crystal	system	method	remark	E_m into a neighbouring V_Mo [eV]
Ta on Mo's site in amorphous MoN	mean over sites	PBEsol on r2SCAN geometries	not checked against measurements; a learned potential made the glass; sites were chosen for an easy hop of the host's atom	0.99
Ir-for-Mo substitution in amorphous MoN	mean over sites	DFT-r2SCAN	not checked against measurements; a learned potential made the glass; some hops don't start from their lowest state; some hops end in hardly any well; sites were chosen for an easy hop of the host's atom	1.09
Si on Mo's site in amorphous MoN	mean over sites	DFT-r2SCAN	not checked against measurements; a learned potential made the glass; some hops don't start from their lowest state; sites were chosen for an easy hop of the host's atom	0.91
Ir on Mo's site in amorphous Mo2C	mean over sites	DFT-r2SCAN	not checked against measurements; a learned potential made the glass; sites were chosen for an easy hop of the host's atom	0.83